DFT results

HSE06 hybrid DFT run on LiH2SeI (Pmma), As substituting for Se, 1 in 8 finished: calculated energy separation between the highest filled and lowest empty states = 2.112 eV, total magnetic moment per cell = 1 μ_B
evGW@r2SCAN run on Al1 As1 Ga4 Sb4 (Cm, No. 8), neutral Sb-on-Ga antisite (Sb_Ga) (site 2 of 4), periodic cell with 30 atoms (remark: doubtful: the k-points may have missed a band edge, or a crossing of bands) finished: calculated energy separation between the highest filled and lowest empty states = 0.401 eV
HSE06 hybrid DFT run on As1 In2 Sb1 (Pmc2₁, No. 26), neutral In-on-Sb antisite (In_Sb), periodic cell with 32 atoms finished: calculated energy separation between the highest filled and lowest empty states = 0.000 eV
CAM-B3LYP run on O11 Sn4 Sr4 (Pm, No. 6) finished: calculated energy separation between the highest filled and lowest empty states = 2.999 eV
HSEsol run on Al2 C1 S1 (P4̄m2, No. 115), Hg incorporated on the Al sublattice (Hg_Al), 1 out of 16 finished: calculated energy separation between the highest filled and lowest empty states = 0.641 eV, total magnetic moment per cell = 0.998 μ_B, highest spin moment of any atom = 0.173 μ_B
r2SCAN meta-GGA run on Hg5 Mg2 Te7 (Cm, No. 8), neutral missing Te atom (v_Te) (site 1 of 7), periodic cell with 42 atoms finished: calculated energy separation between the highest filled and lowest empty states = 0.105 eV
HISS run on M'-gadolinium orthotantalate, Mo incorporated on the Ta sublattice (Mo_Ta), Mo doping level: 12.5% finished: calculated energy separation between the highest filled and lowest empty states = 3.262 eV, total magnetic moment per cell = 57 μ_B, highest spin moment of any atom = 6.939 μ_B
DFT (PBEsol) run on Bi1 Ga1 Te2 (R3̄m, No. 166), P incorporated on the Te sublattice (P_Te), 1 out of 14 finished: calculated energy separation between the highest filled and lowest empty states = 0.000 eV
HSE06 hybrid DFT run on pilsenite (Bi₄Te₃), Y incorporated on the Bi sublattice (Y_Bi) (6-fold site), 1 out of 16 finished: calculated energy separation between the highest filled and lowest empty states = 0.117 eV
optB88-vdW run on iron(IV) chloride (Cmmm, No. 65), neutral interstitial Fe (Feᵢ), periodic cell with 30 atoms (remark: doubtful: the moment doesn't fit the electron count, so bands are partly filled on this k-mesh) finished: calculated energy separation between the highest filled and lowest empty states = 0.000 eV
HISS run on Al1 As1 In5 N5 (P3m1, No. 156), neutral missing In atom (v_In) (site 4 of 5), periodic cell with 36 atoms finished: calculated energy separation between the highest filled and lowest empty states = 0.000 eV
rVV10 run on Al1 Ga5 Sb6 (Pmm2, No. 25), In incorporated on the Ga sublattice (In_Ga) (site 2 of 3), 1 out of 10 finished: calculated energy separation between the highest filled and lowest empty states = 0.000 eV
HSE06 hybrid DFT run on Re1 S1 Te1 (I4̄m2, No. 119), Co incorporated on the Re sublattice (Co_Re), 1 out of 8 (remark: doubtful: the moment doesn't fit the electron count, so bands are partly filled on this k-mesh) finished: calculated energy separation between the highest filled and lowest empty states = 0.000 eV, total magnetic moment per cell = 1 μ_B, highest spin moment of any atom = 1.845 μ_B
DFT-LDA run on Se8 Sn2 Ti1 Zr1 (P3m1, No. 156) finished: calculated energy separation between the highest filled and lowest empty states = 0.000 eV
GW (G₀W₀@r2SCAN) run on wolframite InTaO4 (P2/c), Si substituting for O (next to 1 In and 2 Ta), 1 in 16 finished: calculated energy separation between the highest filled and lowest empty states = 2.383 eV
BEEF-vdW run on Cd1 Hg4 Se3 Te2 (C2, No. 5), Bi incorporated on the Se sublattice (Bi_Se) (site 1 of 3), 1 out of 9 finished: calculated energy separation between the highest filled and lowest empty states = 0.000 eV
HISS run on B2 Ba1 O6 Pb1 (R3̄, No. 148), H incorporated on the O sublattice (H_O), 1 out of 24 finished: calculated energy separation between the highest filled and lowest empty states = 1.550 eV, total magnetic moment per cell = 1 μ_B, highest spin moment of any atom = 0.214 μ_B
DFT (PBEsol) run on Bi1 O3 Sc1 (P1̄, No. 2), neutral missing O atom (v_O) (next to 1 Bi and 1 Sc), periodic cell with 30 atoms finished: calculated energy separation between the highest filled and lowest empty states = 1.032 eV
DD-r2SCANH run on CaCrF5 (C2/m), Ni substituting for Cr (site 1 of 2), 1 in 4 finished: calculated energy separation between the highest filled and lowest empty states = 4.747 eV, total magnetic moment per cell = 0.000 μ_B, highest spin moment of any atom = 2.885 μ_B
MS-B86bl run on As1 In6 P2 Sb3 (Pmm2, No. 25), neutral missing Sb atom (v_Sb) (site 3 of 3), periodic cell with 24 atoms finished: calculated energy separation between the highest filled and lowest empty states = 0.000 eV
HSE06 hybrid DFT run on Ca3UO6 (R-3), Cu substituting for Ca, 1 in 12 finished: calculated energy separation between the highest filled and lowest empty states = 3.472 eV, total magnetic moment per cell = 1 μ_B, highest spin moment of any atom = 0.711 μ_B
r2SCAN meta-GGA run on Cd6SSe3Te2 (Pm), Bi substituting for Te (site 1 of 2), 1 in 8 finished: calculated energy separation between the highest filled and lowest empty states = 0.000 eV
DD-r2SCANH run on monoclinic digallium trisulfide (Cc, No. 9), Ta incorporated on the Ga sublattice (Ta_Ga) (site 2 of 2), 1 out of 12 finished: calculated energy separation between the highest filled and lowest empty states = 1.886 eV, total magnetic moment per cell = 2 μ_B, highest spin moment of any atom = 0.975 μ_B
optB86b-vdW run on As1 Sb1 Sn1 Zn1 (Cc, No. 9), Pb incorporated on the Sn sublattice (Pb_Sn), 1 out of 8 finished: calculated energy separation between the highest filled and lowest empty states = 0.115 eV
optB88-vdW run on Ge3 Sn2 Te5 (Cm, No. 8), neutral interstitial Te (Teᵢ), periodic cell with 40 atoms finished: calculated energy separation between the highest filled and lowest empty states = 0.160 eV
HSE06 hybrid DFT run on YTlP2Se6 (P21), Cl substituting for Se (site 6 of 6), 4.17% Cl finished: calculated energy separation between the highest filled and lowest empty states = 1.024 eV, total magnetic moment per cell = 1 μ_B, highest spin moment of any atom = 0.209 μ_B
HSE06 hybrid DFT run on In3Ga3AlSb7 (Cm), neutral In interstitial, 42-atom cell finished: calculated energy separation between the highest filled and lowest empty states = 0.000 eV
DFT-LDA run on Al1 In6 P1 Sb6 (P1, No. 1), Cd incorporated on the In sublattice (Cd_In) (site 3 of 3), 1 out of 12 finished: calculated energy separation between the highest filled and lowest empty states = 0.000 eV
HSE06+D3(BJ) run on Br1 Cd1 Sb1 Sr1 (R3̄m, No. 166), Se incorporated on the Sb sublattice (Se_Sb), 1 out of 8 finished: calculated energy separation between the highest filled and lowest empty states = 0.000 eV
DD-RSH-CAM run on Ge1 Mg2 O6 Si1 (P2₁/c, No. 14), neutral missing Ge atom (v_Ge), periodic cell with 40 atoms finished: calculated energy separation between the highest filled and lowest empty states = 3.803 eV, total magnetic moment per cell = 4 μ_B, highest spin moment of any atom = 0.730 μ_B
HSE06 hybrid DFT run on Pb7 Se8 Sn1 (P1̄, No. 2), neutral Sn-on-Se antisite (Sn_Se) (site 4 of 4), periodic cell with 32 atoms finished: calculated energy separation between the highest filled and lowest empty states = 0.000 eV
r2SCAN+D3(BJ) run on S6 Se4 Sn5 (P3m1, No. 156), neutral missing Sn atom (v_Sn) (site 2 of 5), periodic cell with 45 atoms finished: calculated energy separation between the highest filled and lowest empty states = 0.000 eV